Calculations on TiHfSr2O6 (Amm2) (+4.5% [001]/[100] shear strain) with PBEsol yield a strain-induced change in total energy of 6.769 meV/atom and a shear stress of 3.723 GPa.
Calculations on W3GeSi5 (Cm) (+3% shear strain between [001] and [010]) with PBE yield a strain-induced change in total energy of 7.733 meV/atom and a shear stress of 5.860 GPa.
Calculations on TiSi2O6 (C222) (biaxially strained by -1% in the (001) plane) with PBE yield a strain-induced change in total energy of 1.217 meV/atom and a mean in-plane normal stress in the tension-positive convention of -1.086 GPa.
Calculations on AlGaIn2O6 (Cm) (biaxially strained by -2.4% in the (100) plane) with PBEsol yield a strain-induced change in total energy of 8.852 meV/atom and a mean in-plane normal stress in the tension-positive convention of -4.992 GPa.
Calculations on CoCu3 (Pmmm) (+2% biaxial strain in the (001) plane) with PBEsol (remark: doubtful) yield a strain-induced change in total energy of 8.740 meV/atom.
Calculations on Ni2PtFe3 (C2/m) (biaxially strained by +3% in the (001) plane) with PET-OMat-S (machine-learned potential) yield a strain-induced change in total energy of 17.23 meV/atom and a mean in-plane normal stress in the tension-positive convention of 7.271 GPa.
With PET-OMat-S (machine-learned potential), we obtain for MoTiSi4 (F222) (+3% uniaxial deformation along [001]) a strain-induced change in total energy of 13.06 meV/atom and an axial stress under uniaxial loading (tensile positive) of 9.772 GPa.
With GFN1-xTB (tight binding), we obtain for MoWZr2S8 (Pm) (biaxially strained by +1% in the (001) plane) (remark: doubtful: it relaxed to a cell whose proportions differ from the given one's by over 8%) a strain-induced change in total energy of 2.099 meV/atom and a mean in-plane normal stress in the tension-positive convention of 1.699 GPa.
Calculations on Cu2MgSnS4 (I-4) (+2% biaxial strain in the (001) plane) with PET-MAD-S 1.6 (machine-learned potential) yield a strain-induced change in total energy of 3.065 meV/atom and a mean in-plane normal stress in the tension-positive convention of 1.170 GPa.
With PBEsol, we obtain for Ge3Sn3N8 (R-3m) (+2% (11-20) biaxial strain, out-of-plane dimension fixed) a strain-induced change in total energy of 13.07 meV/atom and a mean in-plane normal stress in the tension-positive convention of 8.967 GPa.
Calculations on CdTl2GeTe4 (I-42m) (+1% uniaxial deformation along [001]) with PBE yield a strain-induced change in total energy of 0.428 meV/atom and an axial stress under uniaxial loading (tensile positive) of 0.406 GPa.
With PBE, we obtain for Ti2ZrBa3O9 (Pmm2) (+3.38% [100]/[010] shear strain) a strain-induced change in total energy of 5.005 meV/atom and a shear stress of 3.393 GPa.
With PET-MAD-S 1.6 (machine-learned potential), we obtain for AlInCu2O4 (C2/m) (+0.8% uniaxial deformation along [010]) a strain-induced change in total energy of 0.395 meV/atom and an axial stress under uniaxial loading (tensile positive) of 1.385 GPa.
Calculations on NbTaSb2O10 (Pm) (biaxially strained by +0.75% in the (100) plane) with PET-OMAD-S (machine-learned potential) yield a strain-induced change in total energy of 1.631 meV/atom and a mean in-plane normal stress in the tension-positive convention of 2.638 GPa.
Calculations on RuTiO3 (R3c) (biaxially strained by -2% in the (0001) plane) with PBEsol yield a strain-induced change in total energy of 6.387 meV/atom and a mean in-plane normal stress in the tension-positive convention of -5.230 GPa.
With non-SCC DFTB (tight binding), we obtain for SiO2 (C2/c) (+1.6% uniaxial deformation along [001]) a strain-induced change in total energy of 0.419 meV/atom and an axial stress under uniaxial loading (tensile positive) of 0.609 GPa.
Calculations on SnCo2Si (Imm2) (-3% (100) biaxial strain, out-of-plane dimension fixed) with MACE-MPA-0 (machine-learned potential) yield a strain-induced change in total energy of 34.84 meV/atom and a mean in-plane normal stress in the tension-positive convention of -13.61 GPa.
Calculations on β-Ga2O3 (+2.25% [001]/[010] shear strain) with GFN1-xTB (tight binding) yield a strain-induced change in total energy of 0.053 meV/atom and a shear stress of 0.052 GPa.
Calculations on Al4NiPt3 (R3) ([11-20] axis strained by +3%, remaining dimensions unchanged) with EAM (force field) yield a strain-induced change in total energy of 5.235 meV/atom and an axial stress under uniaxial loading (tensile positive) of 3.468 GPa.
With PBEsol, we obtain for SnCdO3 (R32) (biaxially strained by +1.6% in the (11-20) plane) a strain-induced change in total energy of 3.687 meV/atom and a mean in-plane normal stress in the tension-positive convention of 2.918 GPa.
With PBEsol, we obtain for SnSi3C4 (P3m1) (biaxially strained by -1.5% in the (0001) plane) a strain-induced change in total energy of 8.310 meV/atom and a mean in-plane normal stress in the tension-positive convention of -7.802 GPa.
With PET-OMat-S (machine-learned potential), we obtain for ScLuO3 (P3m1) (-3% uniaxial strain along [1-100]) a strain-induced change in total energy of -0.535 meV/atom and an axial stress under uniaxial loading (tensile positive) of -0.304 GPa.
With PET-OMAD-S (machine-learned potential), we obtain for Nb2TiHfSi4 (Pm) (biaxially strained by -1.5% in the (100) plane) a strain-induced change in total energy of 7.063 meV/atom and a mean in-plane normal stress in the tension-positive convention of -5.064 GPa.
Calculations on Ag3Ca3P2As (P-6) ([1-100] axis strained by -3%, remaining dimensions unchanged) with PET-OMat-S (machine-learned potential) yield a strain-induced change in total energy of 6.970 meV/atom and an axial stress under uniaxial loading (tensile positive) of -3.723 GPa.